DFT results

Q: What does ωB97M-V//ωB97X-D3(BJ) give for gaseous Ru(acac)(cod) (name: (acetylacetonato)(1,5-cyclooctadiene)ruthenium) (remark: not checked against measurements)?
A: The vertical ionisation energy (VIE) is 6.79 eV, the AIE is 6.48 eV, the EA_v is 0.91 eV, the EA_ad is 1.08 eV and the vertical electron detachment energy of the anion is 1.16 eV.

Q: What does r2SCAN-D4//ωB97X-D3(BJ) give for gaseous Ru(Me-amd) (name: (N,N'-dimethylacetamidinato)ruthenium) (remark: not checked against measurements; a ground state's spin is unsure; not a one-electron transition, so may not be a spectrum's first strong band)?
A: The vertical ionisation energy (VIE) is 6.17 eV.

Task: estimate the B2GP-PLYP-D3(BJ)//ωB97X-D3(BJ) result for gaseous ZrF(OH) (name: fluoro(hydroxo)zirconium) (remark: not checked against measurements; a ground state's spin is unsure; not a one-electron transition, so may not be a spectrum's first strong band).
Answer: vertical ionisation energy (VIE) 6.87 eV

Task: estimate the B2GP-PLYP-D3(BJ)//ωB97X-D3(BJ) result for gaseous Hacac (name: acetylacetone (enol)).
Answer: vertical ionisation energy (VIE) 9.13 eV and AIE 8.74 eV